At the HSE06 level, an As dangling bond (backed by one Al, one Ga and one In) with added F near the interface of Al2O3 on As-terminated In0.5Ga0.5As(001) (in the In0.5Ga0.5As, 1.1 Å away from interface 1 with Al2O3, top (001) face, arsenic termination) (remark: one site in one model; the site was built around H, so may be tight; a lower structure may be missing; the passivant doesn't stay bonded at the defect; the defect moves or rebonds away from this site; not checked against measurements) shows a binding energy (positive if bound) relative to interstitial F 8.6 Å into the In0.5Ga0.5As (Fermi level at the VBM of In0.5Ga0.5As) of 2.06 eV, a binding energy (positive if bound) relative to interstitial F 8.6 Å into the In0.5Ga0.5As (Fermi level at mid-gap of In0.5Ga0.5As) of 2.19 eV and a binding energy (positive if bound) relative to interstitial F 8.6 Å into the In0.5Ga0.5As (Fermi level at the CBM of In0.5Ga0.5As) of 2.19 eV.